DFT results

PBEsol gives orthorhombic Hf2ZrCo (space group Cmc2_1, no. 36) a density of states N(E) averaged over approximately E_F ± 0.4 eV of 1.133 states/eV per atom and an enthalpy of mixing ΔH_mix from the Cmcm end members Zr3Co and Hf3Co of 2.298 meV/atom.
HSE06 gives a neutral Te vacancy (4-fold site) in Hf2Sn2S5Te3 (space group Cm) (36-atom cell) (remark: doubtful: the average over energy may be far from the value at the Fermi level itself, and can even change the other way) a density of states N(E) averaged over approximately E_F ± 0.4 eV of 0.074 states/eV per atom.
MS2 gives neutral antisite Mg on the In sublattice (Mg(In)) in tetragonal MgIn2 (space group I4/mmm, no. 139) (supercell size: 27 atoms) a density of states N(E) averaged over approximately E_F ± 0.4 eV of 0.427 states/eV per atom.
HSE06 gives neutral antisite Mo on the Zr sublattice (Mo(Zr)) in trigonal ZrMoSeTe3 (space group P3m1, no. 156) (supercell size: 24 atoms) a density of states N(E) averaged over approximately E_F ± 0.4 eV of 0.252 states/eV per atom.